r2SCAN+rVV10 run on CdScTe (P4/nmm) finished: enthalpy of formation = -0.77 eV atom⁻¹
DFT (r2SCAN) run on Gd2MnN2 (I4/mmm) finished: enthalpy of formation = -1.41 eV atom⁻¹
DFT (r2SCAN) run on Zn2Si2As3P (C2) finished: enthalpy of formation = -0.31 eV atom⁻¹
DFT (r2SCAN) run on Ta3Re (Immm) finished: enthalpy of formation = -0.29 eV atom⁻¹
DFT (r2SCAN) run on trigonal Ti2C (R-3m) finished: enthalpy of formation = -0.73 eV atom⁻¹
DFT (r2SCAN) run on Zn2SiO4 phase II finished: enthalpy of formation = -2.25 eV atom⁻¹ [experiment: Zn2SiO4 (R-3): formation enthalpy -1636.7 kJ/mol, or -2.4233 eV/atom (298 K)]
r2SCAN+U run on GdNiO2 (C2/m) finished: enthalpy of formation = -2.39 eV atom⁻¹
r2SCAN+rVV10 run on BaIn2P2 (P6_3/mmc) finished: enthalpy of formation = -0.76 eV atom⁻¹